Calculated properties

crystal	case	method	result
aqueous [Y(C3H2O4)(H2O)5]⁺ ion	capped trigonal prismatic, singlet, ligand bound by 2 carboxyl O; ligand, in any protonation state: malonate	ωB97M-V/SMD//B3LYP-D4 with no outer waters	Wiberg bond order of the Y–O(carboxyl) bond 0.46; lowest Y–OH2 Wiberg bond index 0.30; largest Y–O(water) Wiberg bond index 0.33
[Y(C2H4NO2)(H2O)6]²⁺(aq)	dodecahedral, singlet, ligand bound by 1 amine N and 1 carboxyl O; ligand, in any protonation state: glycinate	ωB97M-V/SMD//B3LYP-D4 with no outer waters	Wiberg bond order of the Y–O(carboxyl) bond 0.44; Wiberg bond order between yttrium and the ligand's amine nitrogen 0.31; lowest Y–OH2 Wiberg bond index 0.29; largest Y–O(water) Wiberg bond index 0.32